{"formula": "low-density amorphous structure of InGaZnO₄ at 4.75 grams per cubic centimetre", "case": "O atom (of a hydroxyl; neighbours Ga at 1.89 Å (which has 4 O), Zn at 2.02 Å (4 O); H at 0.966 Å; 0.97 Å from the defect) at an O vacancy holding two H (charge +2; as one H on metal and a hydroxyl; the missing O was bonded to 2 In and 1 Zn; nearest metals In at 2.0 Å, Zn at 2.5 Å, Zn at 2.8 Å, Zn at 3.7 Å and Ga at 4.0 Å)", "xc": "LAK ΔSCF on r²SCAN geometries", "remark": "a learned potential made the glass; includes a lasting rearrangement of the glass; without the cell's charged background, about 0.2 eV higher per unit of positive charge", "O 1s core-level binding energy shift relative to the O average in the defect-free film [eV]": 2.05}
{"formula": "α-cristobalite SiO₂(101) with 4.9 Q³ silanols/nm²", "case": "O atom (in C10H25HfN2O; bonded to C and Hf; accepting an H bond from O) of the adsorbed product of the step O-Hf(NEtMe)3* + tBuOH → O-Hf(NEtMe)2(OtBu)* + HNEtMe (earlier: Hf(NEtMe)4 binds at O-H and loses NEtMe as HNEtMe), adsorbate coverage of 0.61 per nm²", "xc": "r²SCAN ΔSCF on r²SCAN+rVV10 geometries", "remark": "not checked against measurements; the product may have lower forms", "core-level O 1s binding-energy shift (relative to O bonded to H and C in gaseous tBuOH) [eV]": -1.97, "initial-state part of the O 1s shift (relative to O bonded to H and C in gaseous tBuOH) [eV]": 0.07, "final-state (screening) part of the O 1s shift (relative to O bonded to H and C in gaseous tBuOH) [eV]": -2.04}
{"formula": "SiO₂/Si(001) stack (structure 4)", "case": "O atom (bonded to 1 H at 0.96 Å and 1 Si at 1.60 Å with an angle of 121°; 7.5 Å into the amorphous SiO2 from the interface) in a stack", "xc": "HSE06 ΔSCF", "remark": "atoms' shifts narrowly missed their lab check; one small model of the interface", "oxygen 1s binding energy minus its average over the interior of the amorphous SiO₂ layer [eV]": 0.05}